With GGA-PBE, we obtain for a neutral C interstitial in Nb2SC MAX phase (space group P63/mmc) (32-atom cell) a D(E) averaged from about 0.4 eV below to about 0.4 eV above E$_F$ of 0.406 states/eV per atom.

With GGA-PBEsol, we obtain for MnP-type PdGe (space group Pnma) a D(E) averaged from about 0.4 eV below to about 0.4 eV above E$_F$ of 0.287 states/eV per atom.

Calculations on a substitutional Au atom in Ag (1 out of 27) with SCAN (remark: doubtful) yield a D(E) averaged from about 0.4 eV below to about 0.4 eV above E$_F$ of 0.273 states/eV per atom.

With vdW-DF-cx, we obtain for ScIrAs (space group P-62m) a D(E) averaged from about 0.4 eV below to about 0.4 eV above E$_F$ of 0.506 states/eV per atom.

Calculations on a neutral B-site vacancy in AlB2-type CrB$_2$ (space group P6/mmm) (24-atom simulation cell) with GGA-PBEsol yield a D(E) averaged from about 0.4 eV below to about 0.4 eV above E$_F$ of 0.606 states/eV per atom, a net spin magnetic moment per cell of 0.000 Bohr magnetons and a largest single-site spin moment (m$_{max}$) of 0.631 Bohr magnetons.

With GGA-PBEsol, we obtain for a neutral Nb-site vacancy (4-fold site) in Nb$_3$Ga$_2$ (space group P4/mbm) (30-atom simulation cell) a D(E) averaged from about 0.4 eV below to about 0.4 eV above E$_F$ of 0.523 states/eV per atom.

With AM05, we obtain for a neutral Si-site vacancy (site 1 of 3) in NbSi$_3$C$_4$ (space group P3m1) (32-atom simulation cell) a D(E) averaged from about 0.4 eV below to about 0.4 eV above E$_F$ of 0.301 states/eV per atom.

With r2SCAN+D3(BJ)-ATM, we obtain for a neutral Re antisite on the Si site (6-fold site) in TiReSi (space group P-62m) (27-atom simulation cell) a D(E) averaged from about 0.4 eV below to about 0.4 eV above E$_F$ of 0.338 states/eV per atom.

Calculations on Cu substituting for Co in RuCoPtNi (space group P4mm) (25% Cu) with GGA-PBE (remark: doubtful) yield a D(E) averaged from about 0.4 eV below to about 0.4 eV above E$_F$ of 1.338 states/eV per atom, a net spin magnetic moment per cell of 2.742 Bohr magnetons and a largest single-site spin moment (m$_{max}$) of 1.103 Bohr magnetons.

With GGA-PBEsol, we obtain for Li2Fe2PAs (space group P4mm) a D(E) averaged from about 0.4 eV below to about 0.4 eV above E$_F$ of 0.554 states/eV per atom, a Hill shear modulus of 47.95 GPa, an E$_{VRH}$ of 119.1 GPa, a C$_{11}$ of 170.5 GPa, a C$_{12}$ of 44.24 GPa and a C$_{13}$ of 39.73 GPa.

Calculations on rock-salt InSe (space group Fm-3m) with LDA yield a D(E) averaged from about 0.4 eV below to about 0.4 eV above E$_F$ of 0.409 states/eV per atom.

Calculations on VTiO$_4$ (space group Cmmm) with r²SCAN yield a D(E) averaged from about 0.4 eV below to about 0.4 eV above E$_F$ of 0.376 states/eV per atom, a spin polarization near E$_F$ of 99.68 % and a largest single-site spin moment (m$_{max}$) of 1.039 Bohr magnetons.